Calculated properties

Crystal; Space group; System; Functional; Remark; Substitution energy [eV]
GeSi11; C222; Bi substituting for Ge, 1 in 4; DFT-PBEsol; -; 1.41
Cu4Sc3Si4; C2/m; Pb_{Si} (3-fold site), 1 in 12; DFT (LDA); doubtful: it includes the strain energy of another functional's geometry; 1.54